Task: estimate the r2SCAN+rVV10 result for Ba2YO3 in P4/nmm.
Answer: volume 22.6 A^3/atom

Task: estimate the r²SCAN result for BaOSi2Zr2 in Pmmn.
Answer: volume 18.8 A^3/atom

Q: What does r²SCAN give for Co2ZrGe in P63/mmc?
A: The largest atomic magnetic moment is 1.29 μ_B, the μ_0M_s is 0.00 T, the abs((N_↑ − N_↓)/(N_↑ + N_↓)) at E_F is 0.00 % and the energy of the lowest non-ferromagnetic order relative to the ferromagnetic state is -62 meV per magnetic atom.

Task: estimate the r2SCAN+U+rVV10 result for the copper aluminum oxide Cu7Al2O10 in P-1.
Answer: largest atomic magnetic moment 0.66 μ_B, μ_0M_s 0.00 T and energy of the lowest non-ferromagnetic order relative to the ferromagnetic state -40 meV per magnetic atom

Task: estimate the r2SCAN+U+rVV10 result for KNa3Ni8Co4O16 in Cmmm.
Answer: net magnetic moment μ 0.00 μ_B/atom

Task: estimate the r²SCAN result for a (011)-oriented surface of calcium cadmium oxide CaCdO2 in Pnma (remark: perhaps lowered by a distortion).
Answer: surface energy σ 1.07 J m⁻²

Task: estimate the r2SCAN+rVV10 result for Gd4Si3 in I-43d.
Answer: ΔE_f -0.76 eV/atom

Task: estimate the HSE06 result for zircon-type calcium chromate.
Answer: calculated lowest direct bandgap 3.68 eV

Task: estimate the r²SCAN result for a (10-11)-oriented surface of Al2OSi in R-3m (remark: perhaps lowered by a distortion).
Answer: surface energy σ 0.40 J m⁻²

Q: What does r²SCAN give for Nb11Pd intermetallic in P4/mmm (element: Pd)?
A: The surface energy of the most stable facet and termination is 1.82 J m⁻², the work function of the most stable termination of the lowest-energy surface is 4.22 eV and the proportion of palladium on the lowest-energy crystal face as viewed from above is 96 %.

Task: estimate the r²SCAN result for the molybdenum gallium carbide Mo4Ga2C3 in P-6m2.
Answer: calculated density 8.32 g/cc, formation energy with respect to competing phases 67 meV/atom, cohesive energy 5.77 eV/atom and density of states at the Fermi level 0.40 per eV per atom

Task: estimate the r2SCAN+rVV10 result for a (113)-oriented surface of ordered Cd0.5Zn0.5Te in P-4m2.
Answer: surface energy σ 0.54 J m⁻²

Task: estimate the HSEsol result for AlPSZn in P3m1.
Answer: volume 19.8 A^3/atom

Task: estimate the r2SCAN+rVV10 result for a (011)-oriented surface of BaBi4KPtRh3 in P-1.
Answer: surface energy σ 0.84 J m⁻²

Task: estimate the r²SCAN result for CsSbSc2Te3Zr in R3m.
Answer: volume 30.3 A^3/atom

Q: What does r2SCAN+rVV10 give for KO12RbSn2Ti2Y2 in P21?
A: The K_0 is 113 GPa.

Q: What does r²SCAN give for the (001) surface of Ta5C4H in I4/m?
A: The surface energy σ is 1.83 J m⁻².

Q: What does r2SCAN+rVV10 give for the cesium aluminum telluride CsAlTe2 in I4/mcm?
A: The calculated bandgap energy is 2.30 eV.

Task: estimate the r²SCAN result for the (100) surface of NbSiO4 in I41/amd.
Answer: surface energy σ 0.85 J m⁻²

Task: estimate the r2SCAN+rVV10 result for Pd3Tl3Bi4 intermetallic in I-43d.
Answer: calculated density 11.73 g/cc, cohesive energy 3.13 eV/atom and density of states at the Fermi level 0.391 per eV per atom

Task: estimate the HSE06 result for CaHfS3 in Pnma.
Answer: calculated bandgap energy 1.49 eV

Q: What does r²SCAN give for KDyP2O7·2H2O in P21/c?
A: The ΔE_f is -2.25 eV/atom.

Q: What does HSE06 give for C16Ca4O48OsSr3Zn8 in R-3?
A: The bandgap calculated with spin–orbit coupling (SOC) is 2.65 eV.

Task: estimate the r2SCAN+rVV10 result for a (120)-oriented surface of Ag3AsSe4 in Pmn21 (remark: perhaps lowered by a distortion).
Answer: surface energy σ 0.33 J m⁻²